Simulation summary

LiF(100) surface, ligand transfer F* + SiBr4 → Br* + SiFBr3, which hands Br to a top Li atom (originally bonded to 5 F), 1.18 nm² slab cell | transition-state theory on ωB97M-V//r2SCAN+rVV10 (remark: r2SCAN+rVV10 missed its lab check on barriers; the saddle may be that of another motion) | log10 of the rate in s⁻¹ at which a free site reacts over the barrier with the gas at 1 Torr, 150 °C: -6.0 | log10 of the rate in s⁻¹ at which a free site reacts over the barrier with the gas at 1 Torr, 250 °C: -4.7 | log10 of the rate in s⁻¹ at which a free site reacts over the barrier with the gas at 1 Torr, 350 °C: -3.9 | log10 of the surface reaction rate constant in s⁻¹ at 150 °C, from the adsorbed state: 1.2 | log10 of the surface reaction rate constant in s⁻¹ at 250 °C, from the adsorbed state: 3.3 | log10 of the surface reaction rate constant in s⁻¹ at 350 °C, from the adsorbed state: 4.8
bare monoclinic HfO2(-111) slab, one impact of a neutral 25 eV F atom, normal incidence, impact line 0.80 Å from an O atom 1.2 Å below the top and 1.59 Å from a Hf atom 1.2 Å below the top, slab at 0 K | RPBE on r2SCAN geometries (remark: not checked against measurements; one trajectory, not a mean) | lasting ΔE: relaxed slab with F and whatever it lost, at rest, minus pristine slab and free F: -1.19 eV
4-atom Nb cluster on the β-Si3N4(10-10) surface with NH2 and NH groups at 4.5 and 4.5 per nm², respectively, most stable of the structures adsorbed flat | r2SCAN+rVV10 (remark: may include a change of the surface itself; the flat form isn't level) | shortest intracluster Nb–Nb distance: 2.32 Å | d_min(H_surf): 2.19 Å | net Bader charge of the cluster: 0.34 e | net Hirshfeld spin moment of the cluster: 0.1 μ_B | E_adh (vs. isolated cluster at its as-adsorbed geometry, positive if bound): 3.02 eV
clean (111) surface of iridium, surface Ir atom (bonded to H and 9 Ir; 0.1 Å above the adsorbate-free surface's top heavy atom) beside intact adsorbed AlHMe2, areal coverage of 0.98 per square nanometer | RPBE ΔSCF on r2SCAN+rVV10 geometries (remark: its lab check passed, but had no case like this; at best metastable, as a reacted form is lower) | BE(Ir 4f7/2) relative to the Fermi edge with single-line experimental calibration: 60.50 eV | ΔE_B(Ir 4f7/2) relative to the substrate line: -0.30 eV
dissociation of adsorbed CH3NCH2 into adsorbed CH3N and CH2 on the (101) surface of θ-CuAl2, Al/Cu-terminated | optB88-vdW//rev-vdW-DF2 (remark: the same calculation in rev-vdW-DF2 missed its lab check) | forward activation barrier from the adsorbed reactant: 1.50 eV | apparent activation barrier, referenced to the gas-phase reactant: -0.15 eV
reaction CH3OH* → CH3* + OH* on Ru(0001) precovered with 1.3 PhEt per nm², 1.59 nm² cell, PhEt: ethylbenzene | rev-vdW-DF2 (remark: not checked against measurements) | surface reaction energy ΔE, each adsorbate in its own cell: -0.83 eV
aqueous conversion of [Sn(C3H4N2)2(H2O)3]²⁺ (roughly square pyramidal, singlet, ligand bound by 2 ring N, protonated at ring N ×2) to [Sn(C3H4N2)2(H2O)2]²⁺ (seesaw, singlet, ligand bound by 2 ring N, protonated at ring N ×2), balanced by liquid water; ligand, in any protonation state: pyrazole | ωB97M-V/SMD//B3LYP-D4 with no outer waters (remark: not checked against measurements) | standard Gibbs energy change (ΔG°, 25 °C): -5.9 kJ/mol
amorphous phase of In-Ga-Zn-O with 1:3:6 cation stoichiometry, In atom (bonded to 5 O; 3.01 Å from the defect) at an O vacancy holding one H (charge +1; as H on metal; the missing O was bonded to 3 In and 1 Zn; nearest metals In at 2.2 Å, In at 2.5 Å, Zn at 2.5 Å, In at 2.5 Å and In at 3.0 Å) | HSE06 on r2SCAN geometries (remark: such values missed their lab check, which had only other elements; a learned potential made the glass) | ¹¹⁵In C_Q: -196 MHz
ScF3(100) at its fivefold site, reaction Sc(CF3COO)2* + F* → Sc vacancy + ScF(CF3COO)2(g) at a top Sc atom (originally bonded to 5 F), 1.62 nm² slab cell | RPBE//r2SCAN+rVV10 (remark: not checked against measurements; a state may be metastable; includes a rearrangement of the surface; the vacancy's form may be peculiar to r2SCAN+rVV10) | energy required for desorption of the etch product: 3.89 eV
non-crystalline HfAl2O5, one Kr atom | r2SCAN on r2SCAN+rVV10 geometries (remark: not checked against measurements; a learned potential made the glass; in some cells counted from a lower form of the glass) | solution energy E_sol at the lowest-energy site (gas-phase reference, negative = bound, median over 5 simulation cells): 2.12 eV
trivalent silicon center bonded to two Si and one O near the interface of (001) silicon with a SiO2 interlayer capped by HfO2 (model 2), 0.5 Å into the Si from interface 1, the upper (001) face of Si against SiO2, total charge 0, reaction: Si• + HF → Si-F + H | RPBE + transition-state theory with a kT/h prefactor (remark: one path at one site in one model; the released atom ends up bonded, not free; the reactants have a lower arrangement; not checked against measurements) | base-10 logarithm of the zero-point-corrected forward rate in s⁻¹ at 125 °C: 2.6 | base-10 logarithm of the zero-point-corrected forward rate in s⁻¹ at 400 °C: 7.1
the reaction SiH3N(CH3)2* → SiH2N(CH3)2* + H* on Ni-terminated δ-Ni2Si(100) (axes b < a < c) precovered with 2.9 CH2CHCH2 per nm², 1.05 nm² cell | harmonic transition-state theory on rev-vdW-DF2 (remark: this method missed its lab check on clean surfaces' barriers; the layer rearranges into a higher form than its reference, and a lower one may exist; it may split as it lands; may be too fast, as any rise to the separated fragments isn't counted) | log10 of the forward rate constant in s⁻¹ at 200 °C: 13.0 | log10 of the forward rate constant in s⁻¹ at 300 °C: 13.1 | log10 of the forward rate constant in s⁻¹ at 400 °C: 13.1